Simulation summary

Task: estimate the r2SCAN+rVV10 result for a 5-layer stack of WS2 in AbA BaB AcA CaC AcA stacking (site order: bottom to top, uppercase = anion) (remark: not checked against measurements).
Answer: energy of the conduction band bottom at 0.53 of the Γ-to-K line with the top-side vacuum level set to zero -4.110 eV, proportion of the conduction-band-edge state localised in layer 1 from the bottom 16 %, proportion of the conduction-band-edge state localised in layer 2 from the bottom 33 %, proportion of the conduction-band-edge state localised in layer 3 from the bottom 26 %, proportion of the conduction-band-edge state localised in layer 4 from the bottom 19 % and proportion of the conduction-band-edge state localised in layer 5 from the bottom 6 %

Task: estimate the rev-vdW-DF2 with spin-orbit coupling result for a 5-layer stack of BN in Ab Ca Ab Ca Ac stacking (site order: bottom to top, uppercase = anion) (remark: not checked against measurements).
Answer: conduction band edge at M with respect to the vacuum level above the slab -1.753 eV, proportion of the conduction-band-edge state localised in layer 1 from the bottom 5 %, proportion of the conduction-band-edge state localised in layer 2 from the bottom 16 %, proportion of the conduction-band-edge state localised in layer 3 from the bottom 48 %, proportion of the conduction-band-edge state localised in layer 4 from the bottom 24 % and proportion of the conduction-band-edge state localised in layer 5 from the bottom 7 %

Task: estimate the rev-vdW-DF2 with spin-orbit coupling result for a 5-layer stack of MoS2 in AbA CaC AbA CaC AbA stacking (sites lettered from the bottom, anions in capitals) (remark: not checked against measurements).
Answer: energy of the conduction band bottom at 0.56 of the Γ-to-K line with the top-side vacuum level set to zero -4.632 eV, proportion of the conduction-band-edge state localised in layer 1 from the bottom 8 %, proportion of the conduction-band-edge state localised in layer 2 from the bottom 28 %, proportion of the conduction-band-edge state localised in layer 3 from the bottom 28 %, proportion of the conduction-band-edge state localised in layer 4 from the bottom 28 % and proportion of the conduction-band-edge state localised in layer 5 from the bottom 8 %